Computed values

[HSE] AgRbH2Br4 (0 1 0) surface [I222], 4.0 Å thick layer: calculated bandgap energy = 4.68 eV
[HSE] Ga6NP2As3 [Pm]: calculated gap between the highest occupied and lowest unoccupied levels = 0.133 eV
[HLE16] CuLi3Cl4 (11-20) surface [R3m], 9.5 Å thick layer: calculated bandgap energy = 4.54 eV
[vdW-DF3-opt1] Ag3Au4La2, (001)-oriented film, about 7 Å thick, orientation given in the ordered crystal's axes, with zinc in place of the outermost gold: WF = 3.89 eV
[HSE] TaGaO4 (1 0 0) surface [C2/m], 12.0 Å thick layer: ionization potential (IP) = 5.63 eV
[HSE] SnSr2O4 [P4_2/ncm], point defect Pb_Sr, site fraction 1/8: cell length a = 5.787 Å, cell length c = 12.51 Å, mean dopant–neighbour distance over the 7 closest atoms = 2.683 Å, lattice volume change on a per-atom basis = 0.458 %
[HISS] Sr2BaO3 (1 0 0) surface [Immm], 7.4 Å thick layer: calculated bandgap energy = 3.23 eV
[rev-vdW-DF2] Sn2Au3Ge2 (0 0 1) surface [C2/m], 6.2 Å thick layer (remark: doubtful: it includes the strain energy of another functional's geometry): surface energy σ = 0.68 J/m2